Simulation summary

r²SCAN on HSE06 geometries run on monoclinic ZrO2 [P21/c], N on O's site next to Ti on Zr's site, charge 0, spin 1/2, on the O site with 3 Zr at a mean 2.09 Å, about C1 symmetry, nucleus: Zr with 6 O at 2.03 to 2.28 Å and 1 N at 2.24 Å, 2.24 Å from the atom with the most spin (remark: hardly checked against measurements for such a metal; this charge is never the stable one; the isotropic part lacks core polarization; in a test radical the isotropic part was over 25% off the all-electron value) finished: anisotropic component (A∥ − A_iso)/2 of the ⁹¹Zr hyperfine tensor = -0.46 MHz
HSE06 hybrid DFT run on HfZrO4 [Pc], W on Hf's site next to interstitial H, polar orthorhombic phase, Hf and Zr in alternate (001) planes, charge -1, spin 1, about C1 symmetry, nucleus: Zr with 7 O at 2.04 to 2.26 Å, 3.41 Å from the atom with the most spin (remark: hardly checked against measurements for such a metal; the isotropic part lacks core polarization) finished: anisotropic component (A∥ − A_iso)/2 of the ⁹¹Zr hyperfine tensor = -0.44 MHz
PBEsol on HSE06 geometries run on ZrSiO4 [I41/amd], N on O's site next to N on O's site, charge +1, spin 1/2, about C1 symmetry, nucleus: Zr with 7 O at 2.10 to 2.29 Å and 1 N at 2.43 Å, 3.3 Å from the atom with the most spin (remark: a lower, rearranged state exists; the isotropic part lacks core polarization) finished: anisotropic component (A∥ − A_iso)/2 of the ⁹¹Zr hyperfine tensor = -6.24 MHz
PBEsol on HSE06 geometries run on HfO2 [Pca21], Zr on Hf's site next to interstitial O, charge +1, spin 1/2, about C1 symmetry, nucleus: Zr with 8 O at 2.05 to 2.30 Å, part of the defect, 2.2 Å from the atom with the most spin (remark: this charge is never the stable one; the electron may be partly the host's own; the isotropic part lacks core polarization) finished: anisotropic component (A∥ − A_iso)/2 of the ⁹¹Zr hyperfine tensor = 0.39 MHz